Computed values

[r2SCAN on HSE06 geometries] baddeleyite-type HfO2, C dopant on an O site next to a Sn dopant on a Hf site (C_O–Sn_Hf), charge -1, spin 1/2, on the O site with 4 Hf at a mean 2.20 Å, about C1 symmetry, nucleus: Hf with 6 O at 2.05 to 2.28 Å and 1 C at 2.31 Å, 2.31 Å from the atom with the most spin (remark: this charge is never the stable one): site spin magnetisation (Voronoi-cell integration) = 0.071 electrons